Simulation summary

[r2SCAN+rVV10] Tl2SnS3 (P-1), 119Sn Mössbauer spectrum: isomeric shift of Sn referred to CaSnO₃ or SnO₂ = 1.36 mm/s, nuclear quadrupole splitting of Sn = -1.09 mm/s, electric field gradient V_zz at Sn = 11.7 ×10²¹ V/m², (V_xx − V_yy)/V_zz at the Sn site = 0.90
[r2SCAN+rVV10] Rb3Tl2PaS6 (C2/m): minimum protactinium–sulfur bond distance d_min = 2.66 Å, minimum thallium–sulfur bond distance d_min = 2.92 Å, minimum rubidium–sulfur bond distance d_min = 3.24 Å
[r2SCAN] SrSnGe (P3m1): σ_abs/V for a small spherical nanoparticle in water at λ = 400–700 nm = 8.4 μm²/μm³, σ_abs/V for a small spherical nanoparticle in water at λ = 700–1350 nm = 2.2 μm²/μm³
[r2SCAN] orthorhombic LiMnS₂ (Pnnm): heat of formation = -1.17 eV atom⁻¹